Task: estimate the r²SCAN+U result for cubic Cs₂TlFeF₆ (space group No. 225).
Answer: K/G 2.61, longitudinal sound velocity 3.36 km/s, vt 1.69 km/s, average elastic wave velocity vm 1.90 km/s, ΘD 209 K and minimum lattice thermal conductivity κ_min 0.52 W/(m K)

Q: What does r²SCAN give for Hf2NbGe (space group P4/mmm)?
A: The ρλ product along the least favorable axis is 16.6 ×10⁻¹⁶ Ω m².

Q: What does r²SCAN give for ScTi2Ta (space group P4/mmm)?
A: The μ_0M_s is 0.16 T and the spin polarization of the density of states at the Fermi level is 7 %.

Task: estimate the r²SCAN result for orthorhombic Sr₂PdPtGa₄ (space group No. 38).
Answer: modulus of elasticity in shear 27.0 GPa, Young's modulus (Y) 70.5 GPa, negative ratio of transverse to axial strain 0.31, mass per unit volume 7.21 g/cm³, inverse volume compressibility 57.7 GPa and universal elastic anisotropy index 0.98

Task: estimate the r²SCAN shifted to the HSE06 gap result for trigonal SrRhTeO₆ (space group No. 163).
Answer: ordinary refractive index at 589 nm 2.61 and RI at 589 nm (along c) 1.91

Task: estimate the r²SCAN result for tetragonal Ca₂Cu₃Ga₄Al (space group No. 115).
Answer: formation enthalpy -0.38 eV/atom

Task: estimate the r²SCAN result for monoclinic Ca₃Zr₂TaN₆ (space group No. 12).
Answer: energy width ΔE of the hyperbolic window 0.00 eV and average interband ε₂ between 800 and 2500 nm 0.62

Q: What does r²SCAN+rVV10 shifted to the HSE06 gap give for triclinic Li₂ThSnBr₈ (space group No. 2)?
A: The n(589 nm) at 30° from the b axis is 1.97, the RI at 589 nm (vibration direction 38° from a) is 2.06 and the refractive index at 589 nm at 11° to the c axis is 2.10.

Q: What does r²SCAN give for orthorhombic CaGa₂Se₄ (space group No. 70)?
A: The conduction-band effective mass along c is 0.41 m_0, the electron effective mass along [100] is 0.53 m_0 and the electron mass parallel to the b-axis is 1.7 m_0.

Q: What does r²SCAN+rVV10 give for monoclinic AgBiAuSe₃ (space group No. 11)?
A: The interband part of Im ε(ω) at a photon energy of 3 eV is 20 and the interband part of Im ε(ω) at a photon energy of 5 eV is 5.1.

Q: What does r²SCAN+rVV10 give for monoclinic NiCoS₄ (space group No. 10)?
A: The CIELAB lightness L* is 78, the color coordinate a* is -2, the color parameter b* is 3 and the C* is 3.

Task: estimate the r²SCAN result for monoclinic MgIrGa₄ (space group No. 12).
Answer: Ir 5d partial density of states at the Fermi level per eV per Ir atom 0.21, Ga 4s partial density of states at the Fermi level per eV per Ga atom 0.070 and Ga 4p partial density of states at the Fermi level per eV per Ga atom 0.20

Q: What does r²SCAN+rVV10 give for orthorhombic CdBeTe₂ (space group No. 26)?
A: The formation enthalpy is -0.45 eV/atom.

Q: What does r²SCAN+rVV10 give for TaTe2 (space group Pnma)?
A: The small-sphere absorption in water over the 400–700 nm range is 13 μm²/μm³ and the small-sphere absorption in water over the 700–1350 nm range is 7.1 μm²/μm³.

Task: estimate the r²SCAN+U result for monoclinic TlCuPuBr₅ (space group No. 15).
Answer: fully spin-polarised energy range at the top of the valence band 0.05 eV and CBM offset between the two spin channels 1.71 eV

Q: What does r²SCAN give for tetragonal CaMg₁₄Zr (space group No. 123)?
A: The unscreened plasma energy of the conduction electrons is 3.75 eV, the lowest principal unscreened plasma frequency is 3.50 eV, the lowest-energy plasmon is 11.15 eV, the −ε1/ε2 at 633 nm is 1.0, the solar absorptance at zero transmittance is 24 % and the visible light transmittance of a 10 nm film is 20 %.

Q: What does r²SCAN+U give for monoclinic YbNiO₃ (space group No. 14)?
A: The average Bader volume per Yb atom is 11.6 Å³, the average Bader volume per Ni atom is 7.3 Å³ and the average Bader volume per O atom is 11.0 Å³.

Task: estimate the r²SCAN result for Sr2MgIr3Ga4 (space group P-4m2).
Answer: V/N 19.8 Å³/atom

Q: What does r²SCAN+rVV10 give for triclinic C₁₂H₁₂Cu₂N₂O₁₀ (space group No. 2)?
A: The slope of Eg versus pressure is -33.2 meV/GPa, the theoretical derivative of the band gap with respect to ln V is 0.83 eV, the theoretical volume deformation potential of the minimum direct band gap is 0.84 eV, the logarithmic volume derivative of the magnetic moment is 0.00 and the inverse volume compressibility is 24.9 GPa.

Task: estimate the r²SCAN result for tetragonal La₂Au₄Zn₃Ge (space group No. 115).
Answer: formation enthalpy -0.62 eV/atom

Q: What does r²SCAN give for orthorhombic Lu₂NiSn₆ (space group No. 65)?
A: The stiffness matrix element C11 is 140 GPa, the stiffness matrix element C12 is 38.6 GPa, the stiffness matrix element C13 is 59.5 GPa, the stiffness matrix element C22 is 113 GPa, the stiffness matrix element C23 is 38.0 GPa and the stiffness matrix element C33 is 123 GPa.

Q: What does r²SCAN give for triclinic RbPrHP₃O₁₀ (space group No. 2)?
A: The EFG tensor eigenvalue Vzz for Rb is 4.51 ×10²¹ V/m², the rubidium electric field gradient (EFG) asymmetry parameter is 0.93, the magnitude of the Rb quadrupole coupling constant is 14.6 MHz, the highest Rb NQR frequency is 8.27 MHz, the EFG tensor eigenvalue Vzz for H is 2.29 ×10²¹ V/m² and the hydrogen electric field gradient (EFG) asymmetry parameter is 0.13.

Q: What does r²SCAN give for tetragonal W₃P (space group No. 121)?
A: The small-sphere absorption in water over the 400–700 nm range is 10 μm²/μm³ and the small-sphere absorption in water over the 700–1350 nm range is 3.1 μm²/μm³.

Task: estimate the r²SCAN result for tetragonal Ca₂PtAuN (space group No. 123).
Answer: theoretical bandgap energy 0.00 eV